Au9CuIn2 (P4/mmm) by GGA-PBEsol -> density of states within about 0.4 eV of the Fermi level 0.324 states/eV per atom
(11-20) ditungsten carbide surface (No. 162), 7.8 Å thin film by HSEsol -> theoretical band gap 0.00 eV; vs experiment: bulk W2C (orthorhombic, Pbcn): band gap 0 eV (metallic, no gap)
Sr$_{3}$SeTe$_{2}$ (No. 71) by GGA-PBEsol (remark: without LO-TO splitting) -> highest zone-center phonon 142 cm⁻¹
In3NPSb (Cm), neutral P-on-N antisite (site 2 of 2), 36-atom cell by HISS -> density of states within about 0.4 eV of the Fermi level 0.074 states/eV per atom